First-principles data

crystal  symmetry  case  functional  remark  result
PdCuSi2Ge2  R3m  -  GGA-PBE  -  density of electronic states g(E) within roughly 0.4 eV on either side of the Fermi level 0.355 states/eV per atom
Ta4InTe4Se4  #216  -  GGA-PBE  doubtful  density of electronic states g(E) within roughly 0.4 eV on either side of the Fermi level 0.426 states/eV per atom
HfNbC2  #123  neutral point defect V_Nb, 32-atom cell  GGA-PBEsol  -  density of electronic states g(E) within roughly 0.4 eV on either side of the Fermi level 0.264 states/eV per atom
Hf3ZrC4  #166  point defect Ta_Hf (site 2 of 2), 1 in 12  GGA-PBE  -  density of electronic states g(E) within roughly 0.4 eV on either side of the Fermi level 0.158 states/eV per atom
SnO  -  In substituting for Sn in a sheet, 25% In  GGA-PBE  doubtful  density of electronic states g(E) within roughly 0.4 eV on either side of the Fermi level 0.356 states/eV per atom
SrGa4  #139  point defect Cd_Ga (4-fold site), 5% Cd  optB88-vdW  -  density of electronic states g(E) within roughly 0.4 eV on either side of the Fermi level 0.246 states/eV per atom
Hf2Sn2Se3STe4  -  sheet  GGA-PBEsol  -  density of electronic states g(E) within roughly 0.4 eV on either side of the Fermi level 0.255 states/eV per atom; mixing enthalpy ΔH_mix with respect to HfSnSe2Te2 and HfSnS2Te2 in the same 2D structure -1.435 meV atom⁻¹
Fe9Co7  #221  -  WC  -  density of electronic states g(E) within roughly 0.4 eV on either side of the Fermi level 0.624 states/eV per atom; DOS spin polarization near E_F -39.79 %; largest atomic spin magnetic moment 2.758 μ_B
AlB2-type YB2  P6/mmm  neutral Y vacancy, 24-atom cell  r²SCAN  -  density of electronic states g(E) within roughly 0.4 eV on either side of the Fermi level 0.250 states/eV per atom
Nb6CN2  #149  -  optB88-vdW  -  density of electronic states g(E) within roughly 0.4 eV on either side of the Fermi level 0.383 states/eV per atom; ΔE_mix vs. P-31m Nb2N and P-31m Nb2C -21.88 meV atom⁻¹
cubic TaC  -  -  r²SCAN+D3(BJ)-ATM  doubtful  density of electronic states g(E) within roughly 0.4 eV on either side of the Fermi level 0.289 states/eV per atom
ZrTi2H3  #40  -  GGA-PBE  -  density of electronic states g(E) within roughly 0.4 eV on either side of the Fermi level 0.652 states/eV per atom
AlB2-type HfB2  -  -  RPBE  -  density of electronic states g(E) within roughly 0.4 eV on either side of the Fermi level 0.093 states/eV per atom
Hf3Zr2N5  #71  point defect C_N (site 3 of 3), 20% C  revPBE  -  density of electronic states g(E) within roughly 0.4 eV on either side of the Fermi level 0.286 states/eV per atom
TiW  #221  neutral point defect V_W, 32-atom cell  PW91  -  density of electronic states g(E) within roughly 0.4 eV on either side of the Fermi level 1.437 states/eV per atom
Li3TlTe3  #221  -  GGA-PBEsol  doubtful  density of electronic states g(E) within roughly 0.4 eV on either side of the Fermi level 0.356 states/eV per atom